Task: estimate the rVV10 result for YGaCl₄ in C2/m.
Answer: shear modulus (VRH average) 8.00 GPa, Hill-averaged Young's modulus 20.82 GPa and Hill-averaged Poisson ratio 0.301

Task: estimate the vdW-DF-cx result for Fe₂Co₂Ni in I4mm.
Answer: density of states within about 0.2 eV of the Fermi energy 1.142 states/eV per atom, degree of spin polarisation around E_F -32.60 % and maximum local spin moment 2.415 μ_B

Q: What does r²SCAN+rVV10 give for substitutional ruthenium on the hafnium site in cotunnite HfO₂ (1 of 8 replaced) (remark: doubtful: differences from other cells or methods may come from unequal k-meshes, smearings or other settings)?
A: The maximum local spin moment is 1.289 μ_B.

Q: What does HSE06 give for a (001) surface slab of SrMgZn (roughly 8 angstroms thick, using the ordered phase's crystallographic axes)?
A: The E_vac − E_F is 2.3 eV.

Task: estimate the r2SCAN result for neutral antisite tin on the rhodium sublattice in LaIrRhSnP in P4/nmm (periodic cell with 30 atoms).
Answer: density of states within about 0.4 eV of the Fermi energy 0.441 states/eV per atom

Task: estimate the r2SCAN result for L12 AgCu₃.
Answer: lattice constant a 3.731 Å

Task: estimate the SevenNet-0 (machine-learned potential) result for BaSrCaTaO6 in Cm (remark: doubtful: the cell and its end members may not have kept one structure).
Answer: E_mix (ref. Ba₂CaTaO₆ and Sr₂CaTaO₆, both C2/m) 6.920 meV atom⁻¹

Q: What does TPSSh give for orthorhombic perovskite BiInO₃ in Pna2₁?
A: The median photon energy hν for optical transitions is 6.913 eV.

Q: What does r2SCAN give for ZrAuIn in F-43m?
A: The lattice constant a is 6.469 Å, the density is 9.888 g/cm^3, the ⟨d_NN⟩ is 2.801 Å and the Au–neighbour distance averaged over the 8 closest atoms is 2.801 Å.

Q: What does vdW-DF3-opt1 give for the (100) surface of SrPdCuAsSb in P4/nmm (9.0 Å film)?
A: The E_vac − E_F is 4.2 eV.

Task: estimate the r2SCAN result for Si substituting for Ga (site 3 of 7) in Ga7PAs5Sb in P1 (1 in 14).
Answer: lattice constant a 4.085 Å, lattice parameter b 6.962 Å, cell parameter along the c axis 11.98 Å, mean dopant–neighbour distance over the 4 closest atoms 2.361 Å and relative change in mean atomic volume 0.081 %

Task: estimate the HSE06 result for the (10-10) surface of Hf2ZrC2N in P-3m1 (8.4 Å film).
Answer: density of states within about 0.2 eV of the Fermi energy 0.403 states/eV per atom

Q: What does LC-ωPBE give for Rb₃LuSc₂Po₆ in C2/m?
A: The transverse elastic wave velocity in the polycrystal is 1.669 km/s and the Debye temperature from elastic constants is 166.2 K.

Task: estimate the r2SCAN result for substitutional nitrogen on the arsenic site (next to 4 In) in ordered In₀.₆Ga₀.₄As₀.₄Sb₀.₆ in R3m (1 of 8 replaced).
Answer: substitutional energy 1.9 eV

Task: estimate the r2SCAN result for Mn₆Fe₆Pt₂CoNi in I4mm.
Answer: density 9.128 g/cm^3, ⟨d_NN⟩ 2.620 Å, lattice constant a 5.303 Å, cell parameter along the c axis 15.17 Å, Ni–neighbour distance averaged over the 12 closest atoms 2.644 Å and Co–neighbour distance averaged over the 12 closest atoms 2.639 Å

Q: What does PBEsol give for a neutral molybdenum vacancy defect in ordered W₀.₇₅Mo₀.₂₅C in P6̄m2 (32-atom supercell, referenced to the pure elements)?
A: The formation energy E_f is 6.4 eV.